{"formula": "Au4Ni4PdAgSr2", "sg": "#5", "xc": "DFT (r2SCAN)", "mean distance from Au to its 6 nearest neighbours [Å]": 2.674, "mean distance from Ni to its 6 nearest neighbours [Å]": 2.618}